First-principles data

Q: What does LDA give for Na2FeC5N6H4O3 (Pnnm, orthorhombic) (-3% biaxial (001) strain at constant perpendicular cell length) (remark: doubtful)?
A: The orientationally averaged effective hole mass (harmonic average) is 4.704 m₀.

Task: estimate the r²SCAN result for TlFeCl6 (R-3, rhombohedral) (remark: doubtful).
Answer: orientationally averaged effective hole mass (harmonic average) 1.800 m₀